First-principles data

Task: estimate the r2SCAN meta-GGA result for an Al-for-Zr substitution neighboring an Al-for-Zr substitution in monoclinic ZrO₂ [No. 14] (charge 0, atom: Zr with 6 O at 2.00 to 2.26 Å, 3.6 Å from the defect).
Answer: Bader charge of Zr (ground state) 2.62 e and change in the Bader charge of Zr (from the perfect crystal) -0.04 e